Simulation summary

| formula | symmetry | theory | result | measured |
|---|---|---|---|---|
| ZnTeO4 | P21/c | r2SCAN | incompressibility 146 GPa | - |
| MnN | R3m | HSE06 | maximum local magnetic moment 3.31 μB; J_s 0.00 T; E(lowest non-FM order) − E(FM) -58 meV per magnetic atom | MnN (θ, tetragonally distorted rocksalt, I4/mmm): ordered moment = 3.3 μB (for Mn, 298 K, neutron powder diffraction) |
| chalcopyrite silver aluminum disulfide | I-42d, #122 | HSE06 | calculated VBM–CBM gap 3.16 eV | band gap = 3.13 eV (chalcopyrite) |
| YZr3N4(3 1 -1) | C2/m, #12 | r2SCAN | γ_surf 1.47 J m-2 | - |
| Ti3N2 | Immm, #71 | r2SCAN | volume 11.3 Å³/atom | - |
| CaLaMnNbO6(0 1 0) | Pc, #7 | r2SCAN | ionization energy 4.46 eV | - |
| LuSc7In24S48 | R3 | r2SCANh | E_form -1.12 eV per atom | - |
| TlSc3N2(10-10) | P63/mmc, #194 | r2SCAN | work function φ 3.19 eV | - |